Calculated properties

With DFT (r2SCAN), we obtain for Ti0.37Zr0.3Hf0.27Ta0.06O2.03 glass (remark: a learned potential made the glass) a static relative permittivity εr of 25.3.

With DFT (r2SCAN), we obtain for In0.73Ga0.27O1.5 glass (remark: a learned potential made the glass) a static relative permittivity εr of 14.5.

Calculations on Ta0.92Ge0.08O2.46 glass with DFT (r2SCAN) (remark: a learned potential made the glass) yield a static relative permittivity εr of 18.4.

Calculations on amorphous As41Te59 with r²SCAN+D3 (remark: a learned potential made the glass) yield a calculated gap without tail states of 1.02 eV.

With r²SCAN with HSE06's shift, we obtain for amorphous Ti19La10Te71 oxide (remark: a learned potential made the glass) a calculated optical gap E_opt from Tauc extrapolation of 3.53 eV and a RI at 633 nm of 2.187.

Calculations on Y0.37Al0.36Hf0.27O1.635 glass with r²SCAN with HSE06's shift (remark: a learned potential made the glass) yield a calculated optical gap E_opt from Tauc extrapolation of 5.75 eV and a RI at 633 nm of 1.904.

Calculations on Ag7Ge18Te75 glass with r²SCAN with HSE06's shift (remark: a learned potential made the glass) yield a RI at 1550 nm of 5.024.

Calculations on Si0.46Al0.33B0.21OxNy glass (N/(N+O) = 0.45) with r²SCAN with HSE06's shift (remark: a learned potential made the glass) yield a calculated optical gap E_opt from Tauc extrapolation of 5.20 eV and a RI at 633 nm of 1.766.

With DFT (r2SCAN), we obtain for Si0.73B0.16Li0.11O1.755 glass (remark: a learned potential made the glass) a static relative permittivity εr of 4.20.

With DFT (r2SCAN), we obtain for Si0.26Te0.74O2 glass (remark: a learned potential made the glass) a static relative permittivity εr of 14.7.

Calculations on glassy B10Co33Fe57 with DFT (r2SCAN) (remark: a learned potential made the glass) yield a density (d) of 7.867 g/cm³, a mean coordination number ⟨r⟩ of 12.5, a mean bond distance of 2.513 Å and a ΔEf of 0.0496 eV/atom.

Calculations on Ga8Se63Si29 glass with r²SCAN+rVV10 (remark: a learned potential made the glass) yield a density (d) of 3.442 g/cm³, a Young modulus of 15.0 GPa, a mean coordination number ⟨r⟩ of 2.80, a mean bond distance of 2.319 Å and a ΔEf of -0.411 eV/atom.

Calculations on amorphous Hf66Ta29Al5 oxide with DFT (r2SCAN) (remark: a learned potential made the glass) yield a static relative permittivity εr of 18.2.

With r²SCAN with HSE06's shift, we obtain for Al0.75Zr0.2Ti0.05O1.625 glass (remark: a learned potential made the glass) a calculated optical gap E_opt from Tauc extrapolation of 4.68 eV and a RI at 633 nm of 1.827.

With DFT (r2SCAN), we obtain for Hf0.57La0.32Al0.11O1.785 glass (remark: a learned potential made the glass) a static relative permittivity εr of 20.4.

With r²SCAN with HSE06's shift, we obtain for Al0.63Zr0.37OxNy glass (N/(N+O) = 0.49) (remark: a learned potential made the glass) a calculated optical gap E_opt from Tauc extrapolation of 3.61 eV and a RI at 633 nm of 2.197.

With r²SCAN with HSE06's shift, we obtain for Ti0.45Hf0.31W0.15Ta0.09O2.195 glass (remark: a learned potential made the glass) a calculated optical gap E_opt from Tauc extrapolation of 4.11 eV and a RI at 633 nm of 2.172.

Calculations on amorphous Zn72In28 oxide with DFT (r2SCAN) (remark: a learned potential made the glass) yield a static relative permittivity εr of 14.0.

With r²SCAN with HSE06's shift, we obtain for Ga8Ge26Te66 glass (remark: a learned potential made the glass; this method failed a lab check: Tauc gap, between like materials) a calculated optical gap E_opt from Tauc extrapolation of 0.484 eV.

Calculations on Y0.52Zr0.48O1.74 glass with DFT (r2SCAN) (remark: a learned potential made the glass) yield a static relative permittivity εr of 20.6.

Calculations on Hf0.77Ti0.13Si0.1O2 glass with r²SCAN with HSE06's shift (remark: a learned potential made the glass) yield a calculated optical gap E_opt from Tauc extrapolation of 4.31 eV and a RI at 633 nm of 2.069.

With DFT (r2SCAN), we obtain for Si0.57B0.36Al0.07OxNy glass (N/(N+O) = 0.23) (remark: a learned potential made the glass) a static relative permittivity εr of 4.92.

Calculations on Si0.88N0.12 glass (ρ = 2.424 g/cm³) with r²SCAN+rVV10 (remark: a learned potential made the glass) yield a Young modulus of 129 GPa, a mean bond distance of 2.247 Å, a ΔEf of 0.0506 eV/atom and a hydrostatic pressure P of 0.11 GPa.

Calculations on As36Ge34Se30 glass with r²SCAN with HSE06's shift (remark: a learned potential made the glass; this method failed a lab check: Tauc gap, between like materials) yield a calculated optical gap E_opt from Tauc extrapolation of 0.935 eV.

With r²SCAN+rVV10, we obtain for amorphous Hf72La18Al10 oxide (remark: a learned potential made the glass) a density (d) of 8.197 g/cm³, a Young modulus of 128 GPa, an average coordination number of the cations of 6.27, a mean bond distance of 2.168 Å and a ΔEf of -3.70 eV/atom.

With r²SCAN with HSE06's shift, we obtain for Zr0.86Al0.08La0.06O1.93 glass (remark: a learned potential made the glass) a calculated optical gap E_opt from Tauc extrapolation of 5.11 eV and a RI at 633 nm of 2.157.

With DFT (r2SCAN), we obtain for Ti0.75Si0.15Al0.1O1.95 glass (remark: a learned potential made the glass) a static relative permittivity εr of 20.5.

Calculations on Al0.73Na0.27O1.23 glass with DFT (r2SCAN) (remark: a learned potential made the glass) yield a static relative permittivity εr of 7.46.

Calculations on amorphous Si54Zr40Al6 oxide with r²SCAN with HSE06's shift (remark: a learned potential made the glass) yield a calculated optical gap E_opt from Tauc extrapolation of 5.50 eV and a RI at 633 nm of 1.758.

Calculations on Ta0.58Hf0.42O2.29 glass with r²SCAN with HSE06's shift (remark: a learned potential made the glass) yield a calculated optical gap E_opt from Tauc extrapolation of 4.72 eV and a RI at 633 nm of 2.087.

With DFT (r2SCAN), we obtain for amorphous Hf51Ba40Ti9 oxide (remark: a learned potential made the glass) a static relative permittivity εr of 15.7.

With r²SCAN+rVV10, we obtain for Sn0.6Ga0.21Al0.19O1.8 glass (remark: a learned potential made the glass) a density (d) of 5.886 g/cm³, a Young modulus of 135 GPa, an average coordination number of the cations of 5.42, a mean bond distance of 1.999 Å and a ΔEf of -2.04 eV/atom.